Calculated properties

ωB97M-V/SMD//B3LYP-D4 with no outer waters run on aqueous [Fe(NH2OH)(H2O)5]²⁺, octahedral, quintet, ligand bound by 1 O on N, protonated at amine N; ligand, in any protonation state: hydroxylamine finished: IAO charge on Fe = 1.42 e, IAO-derived net charge of bound NH2OH = 0.13 e, mean IAO charge of the aqua ligands = 0.09 e, IAO charge on the most positive H = 0.436 e, electron spin population at the iron centre = 3.78
ωB97M-V/SMD//B3LYP-D4 with no outer waters run on [Fe(C2H7O7P2)(OH)(H2O)4]⁺ dissolved in water, octahedral, sextet, ligand bound by 1 phosphoryl O, protonated at alcohol O and phosphoryl O ×3; ligand, in any protonation state: 1-hydroxyethane-1,1-diphosphonate finished: IAO charge on Fe = 1.94 e, intrinsic atomic orbital charge on the 1-hydroxyethane-1,1-diphosphonate ligand = -0.84 e, mean IAO charge of the aqua ligands = 0.10 e, intrinsic atomic orbital (IAO) charge of the hydroxo ligand = -0.50 e, IAO charge on the most positive H = 0.446 e, electron spin population at the iron centre = 4.34
ωB97M-V/SMD//B3LYP-D4 with no outer waters run on aqueous [FeF3(H2O)3], octahedral, sextet finished: IAO charge on Fe = 1.96 e, IAO atomic charge averaged over the F ligands = -0.75 e, mean IAO charge of the aqua ligands = 0.09 e, IAO charge on the most positive H = 0.436 e, electron spin population at the iron centre = 4.34
ωB97M-V/SMD//B3LYP-D4 with no outer waters run on aqueous [FeF(H2O)5]⁺, octahedral, quintet finished: IAO charge on Fe = 1.43 e, F ligand charge (IAO) = -0.82 e, mean IAO charge of the aqua ligands = 0.08 e, IAO charge on the most positive H = 0.430 e, electron spin population at the iron centre = 3.77